First-principles data

Ga2FeZr6 (P-62m), Ge at the Ga position, 1 in 6 by PBEsol → DOS near E_F (about ±0.4 eV) 1.016 states/eV per atom
Y3Mg2 (P4/mmm), neutral Y interstitial, 40-atom cell by r²SCAN+SOC → DOS near E_F (about ±0.4 eV) 1.094 states/eV per atom
Au6Pd5 (C2/m), Pt at the Pd position (next to 6 Au and 6 Pd), 1 in 15 by HSE06 → DOS near E_F (about ±0.4 eV) 0.404 states/eV per atom
Ru12Zr2Si7 (P-6) by vdW-DF3-opt2 → DOS near E_F (about ±0.4 eV) 0.805 states/eV per atom
Ru3PtPd2Si3 (Pm), neutral Pt vacancy, 36-atom cell by MS0 → DOS near E_F (about ±0.4 eV) 0.642 states/eV per atom
Al2Cu2Co (I4mm), Ni at the Co position, 1 in 5 by HISS → DOS near E_F (about ±0.4 eV) 0.193 states/eV per atom, spin polarization around the Fermi energy -17.15 %, M_tot per cell 6.679 Bohr magnetons, largest single-site spin moment (m_max) 1.775 Bohr magnetons
Al3NiCoIrZr3 (P3), neutral Ir antisite on the Al site, 27-atom cell by HSE06 → DOS near E_F (about ±0.4 eV) 0.464 states/eV per atom
La4AgZn3 (P4/mmm), Pd substituting for Ag, 1 in 4 by WC → DOS near E_F (about ±0.4 eV) 0.955 states/eV per atom
LaMgSi2 (I4_1/amd), Hf at the La position, 1 in 8 by PBEsol → DOS near E_F (about ±0.4 eV) 0.306 states/eV per atom
Os2USi2 (Fmmm), Bi at the Si position, 1 in 16 by PBEsol → DOS near E_F (about ±0.4 eV) 1.240 states/eV per atom, spin polarization around the Fermi energy 2.90 %, M_tot per cell 0.125 Bohr magnetons, largest single-site spin moment (m_max) 1.595 Bohr magnetons
BaPtZn (P63/mmc) by HSE06 (remark: doubtful) → DOS near E_F (about ±0.4 eV) 0.322 states/eV per atom
Ni5AuSe8 (F-43m), neutral missing Ni atom (4-fold site), 28-atom cell by HSE06 → DOS near E_F (about ±0.4 eV) 0.416 states/eV per atom